DFT results

Formula; System; Functional; Remark; Result
H adatom on Rh(111) already carrying 4.0 NH species/nm²; surface cell area 1.01 nm²; optB88-vdW//rev-vdW-DF2; the same calculation in rev-vdW-DF2 missed its lab check on clean surfaces; "H2(g)-referenced formation energy -0.38 eV; shift in adsorption energy vs. the clean surface (positive if weaker) 0.08 eV"
Ta(CH3O)N adsorbed on the N-terminated (10-11) surface of ε-TaN; -; r²SCAN+rVV10//rev-vdW-DF2; the same calculation in rev-vdW-DF2 missed its lab check; E_form (ref. Ta(s), CH4(g), H2O(g), NH3(g), H2(g)) -1.64 eV
RuHCl(CO)3 on the (0001) surface of ruthenium; -; rev-vdW-DF2; "this method missed its lab check; a ligand is bound by another atom than usual; some starts fell apart, so it may be short-lived"; E_form (ref. Ru(s), CH4(g), H2O(g), HCl(g), H2(g)) 2.01 eV
CF3C(O)CC(O)CF2O on the (111) surface of copper; -; optB88-vdW//rev-vdW-DF2; the same calculation in rev-vdW-DF2 missed its lab check; formation energy ΔEf with respect to gaseous H2O, CH4, HF and H2 9.80 eV
F_i defect in amorphous In-Ga-Zn oxide, cation ratio In:Ga:Zn = 3:2:1; at a site where it rests at charge -1 as a fluoride ion, with F bonded to Zn at 2.07 Å, Ga at 2.16 Å, In at 2.33 Å, Fermi level at the conduction band minimum, against ½F2; DFT-r2SCAN; "a learned potential made the glass; not checked against measurements; one site in one model"; energy required to form the defect in charge state -1 -3.02 eV
Hf(HBr)(NH) adsorbed on Hf/N-terminated HfN(100); -; r²SCAN+rVV10//rev-vdW-DF2; "the same calculation in rev-vdW-DF2 missed its lab check; the program warned about an electronic state; a pose with a barely broken bond is lower; some starts fell apart, so it may be short-lived"; formation energy referenced to solid Hf and gas-phase HBr, NH3 and H2 -0.72 eV
interstitial H in amorphous InGaZnO4 (cooled at 3 K/ps); mean over sites, Fermi level at the conduction band minimum, against ½H2; DD-PBE0; "a learned potential made the glass; not checked against measurements"; "energy required to form the defect in charge state +1 -0.30 eV; ΔEf for q = -1, considering only hydridic H for q = -1 0.77 eV"
SiCl2N(CH3)2 adsorbed on Co/Si-terminated CoSi(100); -; rev-vdW-DF2; this method missed its lab check; E_f vs. CH4(g), NH3(g), SiH4(g), HCl(g) and H2(g) -2.33 eV
Ti(CH3CH(CH3)O)(CH3C(CH3)O) adsorbed on N/Ti-terminated TiN(100); -; optB88-vdW//rev-vdW-DF2; the same calculation in rev-vdW-DF2 missed its lab check; formation energy referenced to solid Ti and gas-phase CH4, H2O and H2 1.16 eV
CCCC adsorbed on Si-terminated TaSi2(10-12); -; RPBE//rev-vdW-DF2; the same calculation in rev-vdW-DF2 missed its lab check; formation energy w.r.t. CH4(g) + H2(g) 6.93 eV
CCCCC adsorbed on Si-terminated NbSi2(10-12); -; r²SCAN+rVV10//rev-vdW-DF2; the same calculation in rev-vdW-DF2 missed its lab check; formation energy w.r.t. CH4(g) + H2(g) 8.78 eV
one added water molecule (whole or as two hydroxyls) in amorphous Ga-Zn oxide (Ga:Zn = 5:1); at a site beside a void where it rests at charge 0 as two hydroxyls, with O bonded to Ga at 1.90 Å, Ga at 1.93 Å, Zn at 2.18 Å, and O bonded to Ga at 1.89 Å, Fermi level at the conduction band minimum, against water vapour; HISS; "a learned potential made the glass; not checked against measurements, and a related check on crystals missed; without dispersion; one site in one model; includes a lasting rearrangement of the glass"; energy required to form the defect in charge state 0 -0.85 eV